Simulation summary

Na6Ga2As3P in No. 8; DFT (PBEsol); average electron effective mass: 0.10 mₑ